DFT results

compound; system; method; force pulling the SiCl back (at 40.3 fs) [eV/Å]; force pulling the SiCl back (at 47.53 fs) [eV/Å]; force pulling the SiCl back (at 53.98 fs) [eV/Å]; force pulling the SiCl back (at 61.74 fs) [eV/Å]; force pulling the SiCl back (at 68.58 fs) [eV/Å]
Cl/SiO₂(101) (α-cristobalite, Cl coverage 4.9 nm⁻²); recoil ejection of SiCl from the surface, SiCl with 3 Si-O bonds to the surface given 39.05 eV of translational energy straight out along the normal, its Si starting 1.88 Å under the highest atom, single run in a 1.63 nm² cell at 0 K; r²SCAN molecular dynamics; 2.32; 1.52; 0.89; 0.45; 0.24